First-principles data

We ran r2SCAN+rVV10 on a substrate-free HfO₂ film with a thickness of 6 cation layers, cut parallel to the (001) plane of the polar Pca21 crystal (polar axis c, 1×2 cell, with 2 × (OH⁻ added on the positive face and H⁺ added on the negative face), doped with 2 In for Hf and 1 O vacancy per 52 Å² cell, dopants in the outermost cation layer at the polarization's positive face) (remark: this method missed its lab check; includes a lasting rearrangement of the host) and found that its segregation energy from the film's middle (negative if favorable) is -0.184 eV per In.